Simulation summary

Formula  Space group  Case  Method  Remark  Result
gaseous HfF(OH)2  -  name: fluorodihydroxohafnium  binary-encounter-Bethe (BEB) theory on Hartree-Fock orbitals with an ωB97M-V threshold  not checked against measurements; Hartree-Fock's electronic state may differ from DFT's  electron-impact ionization rate coefficient (Maxwellian electrons, kT = 2 eV) 5.3e-16 m³/s; electron-impact ionization rate coefficient (Maxwellian electrons, kT = 3 eV) 2.6e-15 m³/s; electron-impact ionization rate coefficient (Maxwellian electrons, kT = 5 eV) 1.2e-14 m³/s; electron-impact ionization rate coefficient (Maxwellian electrons, kT = 10 eV) 5.6e-14 m³/s
P substituting for Al at the (101)[010] symmetric tilt grain boundary in θ-CuAl2  -  one solute atom per 0.92 nm²  DFT (PBEsol)  not checked against measurements; a lower structure of the clean boundary exists  Rice-Wang change in the work of separation per solute atom (negative if embrittling) (solute at its most stable site on either fracture surface) -0.59 eV
V_O–2F complex near the a-Al2O3/bixbyite In2O3(001) interface  -  0.0 Å into the bixbyite In2O3 from interface 1  r2SCAN meta-GGA  one site in one model; not checked against measurements  binding energy (positive if bound) relative to 2 separate atoms of interstitial F 7.2 Å into the bixbyite In2O3 (Fermi level at the VBM of bixbyite In2O3) 3.58 eV; binding energy (positive if bound) relative to 2 separate atoms of interstitial F 7.2 Å into the bixbyite In2O3 (Fermi level at mid-gap of bixbyite In2O3) 5.82 eV; binding energy (positive if bound) relative to 2 separate atoms of interstitial F 7.2 Å into the bixbyite In2O3 (Fermi level at the CBM of bixbyite In2O3) 5.44 eV
In_1 on clean InP(110)  -  -  r2SCAN+rVV10  this method missed its lab check on barriers  hopping diffusion barrier in the easiest direction 0.189 eV; hopping diffusion barrier in the second easiest direction 0.537 eV
bare (110) face of tungsten  -  reaction HfCp(NMe2)3 → C11H22HfN3* + H* (by C-H scission; HfCp(NMe2)3 = (cyclopentadienyl)tris(dimethylamido)hafnium) at a full inhibitor layer of trimethoxy(phenyl)silane (bound by SiPh(OMe)3 → SiC9H13O3* + ½ H2; 1.3 per nm²), 1.48 nm² cell  r2SCAN+rVV10  -  Bader charge of the reacting W atom at the transition state 0.22 e; Bader charge of the reacting C atom at the transition state 0.23 e; Bader charge of the reacting H atom at the transition state -0.24 e
amorphous HfO2 with 6.7 OH/nm²  -  tetrakis(tert-butoxo)hafnium adsorbed on a full inhibitor layer of aniline (bound by aniline + OH* → C6H6N* + H2O; 4.2 per nm²), 1.19 nm² cell  ωB97M-V//r2SCAN+rVV10  not checked against measurements; crowded by its periodic images; one patch of a glass that a learned potential made  molecular adsorption energy (negative if bound) -1.20 eV
amorphous In-Ga oxide (In:Ga = 1:5)  -  O atom (bonded to 1 In and 2 Ga; 2.65 Å from the defect) at an O vacancy holding one H (charge -1; as H on metal; the missing O was bonded to 1 In and 3 Ga; nearest metals Ga at 1.5 Å, Ga at 2.1 Å, Ga at 2.1 Å, In at 2.3 Å and In at 3.5 Å)  LAK on r2SCAN geometries  such values missed their lab check; a learned potential made the glass; metals trap two of the electrons, and in HSE06 such forms are almost never as stable as charge +1  quadrupole coupling C_Q of ¹⁷O 5.35 MHz
4H-carborundum  -  antisite C on the Si sublattice next to a H interstitial defect, 4H polytype, charge 0, spin 1/2, on the hexagonal site of Si, about Cs symmetry, nucleus: C with 1 H at 1.09 Å and 3 Si at 1.85 Å, 2.74 Å from the atom with the most spin  HSE06 hybrid DFT  -  principal ¹³C hyperfine value (smallest in size) 38.9 MHz; principal ¹³C hyperfine value (middle in size) 38.9 MHz; principal ¹³C hyperfine value (largest in size) 56.9 MHz; core-polarization part of the isotropic ¹³C hyperfine coupling -5.66 MHz
nickel monoaluminide  #221  vacancy-mediated migration of Ga, on Ni's site, paired with a vacancy of Ni  RPBE on r2SCAN geometries  the same calculation in r2SCAN missed its lab check; an upper bound  activation energy of diffusion at a fixed vacancy concentration 2.39 eV
amorphous SiO2 with 4.1 OH/nm²  -  reaction O-H* + SiMe(NMe2)3 → O-SiMe(NMe2)2* + HNMe2 (SiMe(NMe2)3 = tris(dimethylamino)(methyl)silane), 1.45 nm² cell  ωB97M-V//r2SCAN+rVV10  r2SCAN+rVV10 missed its lab check on barriers; one patch of a glass that a learned potential made; the slab has a lower form  activation barrier (from the adsorbed state) 0.65 eV; transition-state energy (relative to the separated reactants) -0.56 eV; largest barrier from a minimum on the path itself 0.83 eV
bare W(110) versus amorphous SiO2 with 4.1 OH per nm²  -  initial uptake of (cyclopentadienyl)tris(dimethylamido)hafnium after the inhibitor C6H6 (100 Pa; a layer with a one-molecule gap in each cell wherever it stays), precursor at 10 Pa  transition-state theory on optB88-vdW//r2SCAN+rVV10 (no better than guessing on published processes)  r2SCAN+rVV10 missed its lab check on sticking probabilities; first steps on ideal surfaces, not a film's selectivity; one patch of a glass that a learned potential made; the limits are for a further step that takes 1 s or no time; the slab has a lower form; this approach missed its lab check on selectivity; uptake on W(110) is rough  lower limit of log10 of the uptake rate on W(110) over that on SiO2 (150 °C) -2.4; upper limit of log10 of the uptake rate on W(110) over that on SiO2 (150 °C) 0.0
the reaction Si(CH3)(OH)* → SiCH3* + OH* on Mo(110)  -  -  optB88-vdW//rev-vdW-DF2  the same calculation in rev-vdW-DF2 missed its lab check  activation barrier from the adsorbed reactant 0.19 eV
a-SiCN:H with 39 at.% H (modeled as Si36N22C28H54)  -  reaction Si-C + H2 → Si-H + H-C of one molecule with one Si-C bond, at one 1.92 Å bond picked as typical, with the attacked Si bonded to 2 N and 2 C, and the leaving C to 4 Si at angles of 98°, 106° and 108° to the bond  r2SCAN on r2SCAN+rVV10 geometries  the same calculation in r2SCAN+rVV10 missed its lab check on reaction energies; the glass is a bond-switching model  reaction energy (from the free gas and the empty glass, negative if favourable) 1.29 eV
reactant complex of the gas-phase protolysis Cu(Me-amd) + N2H4 → Cu(NH2NH) + HMe-amd  -  singlet; HMe-amd: N,N'-dimethylacetamidine, Me-amd: N,N'-dimethylacetamidinate  PBE0-D3(BJ)//ωB97X-D3(BJ)  not checked against measurements  enthalpy at 298 K relative to the separated reactants -134.1 kJ/mol
a-InGaZnO (In:Ga:Zn = 1:3:2)  -  Zn atom (bonded to 4 O; 3.87 Å from the defect) at an O vacancy holding one H (charge +1; as H on metal; the missing O was bonded to 1 In and 2 Ga; nearest metals Ga at 1.9 Å, Ga at 1.9 Å, In at 2.7 Å, Zn at 3.4 Å and In at 3.5 Å)  HSE06 on r2SCAN geometries  such values missed their lab check; a learned potential made the glass  quadrupole coupling C_Q of ⁶⁷Zn -29.3 MHz
ruthenium metal  #194  free-standing 1.07 nm thick (0001) film, 5 atomic layers, with 7.9 O atoms/nm² adsorbed in an ordered layer on the top face, 300 K, current along [11-20]  PBEsol on rescaled r2SCAN geometries  not checked against measurements  ballistic conductance per width (Fermi level shifted by -0.2 eV) 16.9 G₀/nm; ballistic conductance per width (Fermi level shifted by -0.1 eV) 16.6 G₀/nm; ballistic conductance per width (Fermi level shifted by +0.1 eV) 18.8 G₀/nm; ballistic conductance per width (Fermi level shifted by +0.2 eV) 19.1 G₀/nm
Ge:As (Fd-3m, [As] = 8.1×10²⁰ cm⁻³, 1.85% of Ge sites)  -  periodic array of neutral dopants, at the undoped r2SCAN lattice, no spin-orbit coupling, conduction band edge taken at L  TASK on r2SCAN geometries  the same calculation in HSE06 missed its lab check; the Fermi level is uncertain; the sampled k-points may miss some valleys  Fermi level above the valence band edge 1.197 eV; rise of the absorption edge 0.538 eV
gaseous RuCl2(OH)  -  name: dichloro(hydroxo)ruthenium  ωB97X-D3(BJ)  a ground state's spin is unsure  Hirshfeld charge on the Ru atom 0.59 e; least positive Hirshfeld charge on one Cl atom -0.24 e; most positive Hirshfeld charge on one Cl atom -0.19 e; Hirshfeld charge on the hydroxo ligand -0.16 e; Hirshfeld spin population on the Ru atom 2.40; lowest Hirshfeld spin population on one Cl atom 0.16
LaAuSb2  #129  r2SCAN structure  LAK  without dispersion, so weakly bound layers or chains may lie too far apart  mean Fermi velocity 10.7 ×10⁵ m/s
SiH3Cl adsorbed on Ni-terminated δ-Ni2Si(100) (axes b < a < c)  -  -  detailed balance with unit sticking on rev-vdW-DF2  this method missed its lab check on binding energies  log10 of the desorption rate constant in s⁻¹ (200 °C) -2.5; log10 of the desorption rate constant in s⁻¹ (300 °C) 0.9; log10 of the desorption rate constant in s⁻¹ (400 °C) 3.2
H-terminated Ge(100)-(2×1) (one H per dimer atom)  -  etch step (*Ge)2(*GeH)GeH + H2O(g) + H2O(g) → (*Ge)(*GeH)GeH(OH) + *GeH + H2O(g) (H2O breaking the Ge-Ge back bond, with a second H2O as the proton's relay), 1.28 nm² cell  r2SCAN+rVV10  its k-points omit Γ, so the gap may be too wide  lowest unoccupied level of the slab (after the step, with any gaseous product gone, relative to vacuum) -3.84 eV
alpha-gallium(III) nitride  -  Li dopant on a Ga site next to an O dopant on a N site, in its lowest form at each charge  HSE06 hybrid DFT  not checked against measurements  transition level above valence band (+1/0) 0.18 eV; pressure coefficient of the transition level's height above the valence band (+1/0) -10 meV/GPa; pressure coefficient of the transition level's depth below the conduction band (+1/0) 48 meV/GPa
amorphous Si3N4 with surface densities of 4.3 NH2 and 4.3 NH per nm²  -  reaction N-H* + AsH3 → N-AsH2* + H2, 1.16 nm² cell  r2SCAN+rVV10  one patch of a glass that a learned potential made; the saddle covers only part of the step; the slab has a lower form  Bader charge of the reacting N atom at the transition state -1.52 e; Bader charge of the reacting As atom at the transition state 0.94 e
a-InGaZnO4 at a low density of 5.53 g/cm³  -  In atom (bonded to 6 O; 3.83 Å from the defect) at interstitial H (charge -1; as H on metal; nearest metals Zn at 1.6 Å, Ga at 2.0 Å, Zn at 3.0 Å, Zn at 3.1 Å and In at 3.2 Å)  LAK on r2SCAN geometries  such values missed their lab check, which had only other elements; a learned potential made the glass; usually not the lowest form at this charge  quadrupole coupling C_Q of ¹¹⁵In -210 MHz
nickel monosilicide  #62  free-standing 1 nm diameter [010] nanowire, 22 atoms per repeat, as Ni11Si11, in a competing spin state with moments of up to 0.1 μB that sum to 0.44 μB  r2SCAN meta-GGA  -  relative energy per 22-atom cell (above its nonmagnetic state) -0.003 eV
gas-phase dissociative ionization e⁻ + Mg(OH)(OiPr) → Mg(OH)⁺ + OiPr + 2 e⁻  -  -  PBE0-D3(BJ)//ωB97X-D3(BJ)  not checked against measurements  thermochemical threshold energy at 0 K 11.37 eV
near-interfacial C DB (three back bonds to Si) with added F in a stack of SiO2 on {0001}-oriented 4H-SiC  -  0.9 Å into the 4H-SiC from interface 2, the C face, (000-1), of 4H-SiC against SiO2  HISS  one site in one model; the site was built around H, so may be tight; a lower structure may be missing; not checked against measurements  passivation reaction energy (negative if exothermic) exchanging atoms with F2 molecules (Fermi level at mid-gap of 4H-SiC) -3.14 eV; passivation reaction energy (negative if exothermic) from HF, releasing 1/2 H2 (Fermi level at mid-gap of 4H-SiC) -0.10 eV
a-InGaZnO (In:Ga:Zn = 4:2:3)  -  O atom (bonded to 1 In, 1 Ga and 1 Zn; 3.31 Å from the defect) at an O vacancy holding one H (charge +1; as H on metal; the missing O was bonded to 2 In and 1 Ga; nearest metals Ga at 1.7 Å, In at 2.2 Å, In at 2.3 Å, Zn at 2.7 Å and Zn at 3.5 Å)  r2SCAN meta-GGA  not checked against measurements; a learned potential made the glass; without the cell's charged background, about 0.2 eV higher per unit of positive charge; with the core hole its sign may differ  initial-state O 1s binding-energy shift (relative to its element's mean in the defect-free film) 0.16 eV; initial-state O 1s binding-energy shift (relative to the same atom without the defect) 0.01 eV
dissociation of CoOF2⁻ into CoOF and F⁻ in the gas phase  -  -  ωB97M-V//ωB97X-D3(BJ)  not checked against measurements  dissociation energy at 0 K 3.65 eV
zinc-blende SiGe  #216  B dopant on a Si site next to a Si vacancy, an ordered alloy, charge 0, spin 1/2, about Cs symmetry, nucleus: Si with 4 Ge at 2.40 to 2.41 Å, 6.11 Å from the atom with the most spin, mean of 2 alike  r2SCAN on HSE06 geometries  -  net spin on the atom (in its Voronoi cell) 0.019 electrons
diamond cubic Si  Fd-3m  Se on Si's site, charge +1, 1 unpaired electron  PBEsol (partly with r2SCAN force constants) + T-matrix  not checked against measurements; leaves out scattering by the defect's spin or reorientation; from a small supercell, whose images affect the defect strongly  resonant phonon-scattering frequency 6.4 THz
copper  #225  Ti-O pair (Ti on Cu's site and interstitial O), 108-site supercell, 4.12 Å apart, sharing 1 host neighbour, O beside 6 Cu  PBEsol on rescaled r2SCAN geometries  not checked against measurements  binding energy (positive if they attract) 0.040 eV